Q: What does r²SCAN give for tetragonal Al₂SiTe (102) (space group I4̄2d, no. 122)?
A: The E_surf is 0.8 J/m^2.

Task: estimate the r2SCAN+U result for trigonal NiSiTeO₆ (0001) (space group P312, no. 149).
Answer: E_surf 0.9 J/m^2

Q: What does r²SCAN give for the (11-24) surface of BaMgPdPtO6 (space group P-31m)?
A: The E_surf is 1.2 J/m^2.

Q: What does r²SCAN give for tetragonal Al₂Co₄MnSc (101) (space group I4₁/amd, no. 141)?
A: The E_surf is 2.3 J/m^2.

Task: estimate the r²SCAN result for trigonal PbAs₂O₆ (112̄2) (space group P3̄1m, no. 162).
Answer: E_surf 0.6 J/m^2

Task: estimate the r2SCAN+rVV10 result for the (22-1) surface of (NO)F·3HF (space group Cc).
Answer: E_surf 0.3 J/m^2

Q: What does r2SCAN+rVV10 give for monoclinic CuNdCsTe₃ (011) (space group P2₁/m, no. 11) (remark: perhaps lowered by a distortion)?
A: The E_surf is 0.4 J/m^2.

Q: What does r²SCAN give for monoclinic Ta₁₆TiZr₃N₂₄ (113̄) (space group C2/m, no. 12)?
A: The E_surf is 2.2 J/m^2.